Simulation summary

An Oᵢ-Y_{La} pair in A-lanthanum(III) oxide (charge -1, spin 1/2, about Cs symmetry, nucleus: La with 7 O at 2.28 to 2.77 Å, 4.65 Å from the atom with the most spin) was studied in PBEsol on HSE06 geometries (remark: this charge is never the stable one; the isotropic part lacks core polarization), where its isotropic HFCC for lanthanum-139 equals 20.1 MHz and its axial component T of the ¹³⁹La A-tensor (A∥ = a_iso + 2T) equals 2.40 MHz.